Simulation summary

amorphous Al2O3 with 7.2 OH per nm², Ru atom (in a molecule with no bond to the surface; bonded to 10 C) of intact adsorbed (2,4-dimethylpentadienyl)(ethylcyclopentadienyl)ruthenium, coverage 0.90 per nm² by r²SCAN ΔSCF on r²SCAN+rVV10 geometries (remark: not checked against measurements; one small patch, and a learned potential made the glass; the surface is metastable, as it has a lower form; less sure for a transition metal in a compound) → core-level Ru 3d5/2 binding-energy shift (relative to Ru bonded to 10 C in gaseous Ru(EtCp)(dmpd)) -0.20 eV, initial-state part of the Ru 3d5/2 shift (relative to Ru bonded to 10 C in gaseous Ru(EtCp)(dmpd)) 0.46 eV, final-state (screening) part of the Ru 3d5/2 shift (relative to Ru bonded to 10 C in gaseous Ru(EtCp)(dmpd)) -0.66 eV
C2H6 adsorbed on GaN(0001) with NH2 on 3/4 of the top Ga atoms and NH3 on the remaining 1/4, undissociated, 0.95 molecules/nm² by r²SCAN+rVV10 (remark: the slab has an unscreened polarization field) → shortest nonbonded distance from adsorbate H to surface N 2.75 Å, largest change in C-H bond length on adsorption 0.002 Å, largest change in C-C bond length on adsorption 0.001 Å
amorphous Ga-Zn-O with Ga:Zn = 5:1, Ga atom (neighbours O at 1.88, 1.88 and 1.94 Å; H at 1.61 and 2.03 Å; nearest metal Ga at 3.00 Å; 1.61 Å from the defect) at an O vacancy holding two H (charge +1; as two H on metals; the missing O was bonded to 2 Ga and 1 Zn; nearest metals Ga at 1.8 Å, Ga at 2.2 Å, Zn at 2.3 Å, Ga at 2.9 Å and Ga at 3.2 Å) by r2SCAN (remark: a learned potential made the glass; the structure isn't a minimum in HSE06; this method's Ga and In couplings were 30 to 70% too small in two measured radicals; the isotropic part lacks core polarization; this form is never the stable one in HSE06) → isotropic ⁶⁹Ga hyperfine coupling -187 MHz, principal ⁶⁹Ga hyperfine value (smallest in size) -160 MHz, principal ⁶⁹Ga hyperfine value (middle in size) -197 MHz, principal ⁶⁹Ga hyperfine value (largest in size) -204 MHz
OOH on O-precovered Ru(0001) (11.8 O/nm²), 1.02 nm² surface supercell by rev-vdW-DF2 (remark: this method missed its lab check on clean surfaces; an adsorbed state may be short-lived) → formation energy (against H2O(g) and H2(g)) 3.39 eV
transition state of the gas-phase ligand metathesis of Rh(CH2CHCH2)(CO)2 with SiCl(CH3)3 yielding RhCl(CO)2 and Si(CH2CHCH2)(CH3)3, reaction step 2 of 2 on the singlet potential energy surface by ωB97X-D3(BJ) → magnitude of the imaginary frequency 155 cm-1, Rh-Si distance (additional bond between the two reactants) 2.62 Å, Rh-Si Mayer bond order (additional bond between the two reactants) 0.36, total Hirshfeld charge on the first reactant's atoms 0.28 e
wurtzite AlN, complex formed by Y at the Al position and the N self-interstitial, spin-1/2 center with charge +2 and roughly C1 symmetry by r²SCAN on HSE06 geometries → net spin on all the Al atoms 0.07 electrons, net spin on all the N atoms 0.92 electrons, net spin on all the Y atoms 0.01 electrons
Sr and Hf co-doped wurtzite AlN (12.5% and 12.5% of cation sites, respectively), stress-free, Al36Sr6Hf6N48 SQS supercell, one configuration by PBEsol (remark: the same calculation in r2SCAN+rVV10 missed its lab check) → electromechanical coupling kt² 7.3 %
near-interface C_O plus H in an a-SiO2/a-InGaZnO4 stack, 1.7 angstroms inside the InGaZnO4 (amorphous) from interface 1 by r2SCAN (remark: one site in one model; one charge is only metastable; the passivant doesn't stay bonded at the defect; includes a wider rearrangement of the stack; an unsure charge correction; the same calculation in HSE06 missed its lab check) → transition level above valence band of amorphous InGaZnO4 (+5/+4) 3.28 eV
sinoite (N2OSi2), complex formed by P at the Si position and P at the Si position, charge -1, spin 1/2, about C1 symmetry, nucleus: Si with 1 O at 1.63 Å and 3 N at 1.71 to 1.74 Å, 2.98 Å from the atom with the most spin by r²SCAN on HSE06 geometries (remark: this charge is never the stable one; the isotropic part lacks core polarization) → isotropic ²⁹Si hyperfine coupling a -57.6 MHz, axial ²⁹Si hyperfine coupling b (A∥ = a + 2b) -2.67 MHz
C5H5N on a pristine TiC(100) surface, undissociated, 0.82 molecules/nm² by r²SCAN+rVV10 → deformation energy of the surface 0.10 eV, deformation energy of the adsorbate 0.01 eV, interaction energy of the deformed adsorbate and surface -1.16 eV, nonlocal dispersion term of the adsorption energy -0.31 eV
aqueous-phase Si–C scission by F⁻ in the SiF3-CH2Si(OH)3 cluster model of SiC or SiCO, with 3 extra explicit water molecules and 1 M etchant, via an associative route by LC-ωPBE-D3(BJ)/SMD//B3LYP-D4 (remark: this method missed its lab check; the change with temperature is unreliable) → log10 of the Eyring rate per bond in s⁻¹ (80 °C, 1 mol/L of etchant) -4.8
porous methylated silica glass (SiCOH) containing two CH3 groups per three Si (modeled by Si27C18O45H54), reaction Si-CH3 + H2S → Si-SH + CH4 of one molecule with one Si-CH3 bond, molecule-free starting structure, one bond selected as typical: 1.84 Å long, 3 O and 1 C on the Si to be attacked, 3 H and 1 Si on the outgoing C, whose other bonds lie at 110°, 111° and 111° to it by r²SCAN+rVV10 (remark: the glass is a bond-switching model) → Bader charge of the attacked Si 3.15 e, Bader charge of the leaving C -0.77 e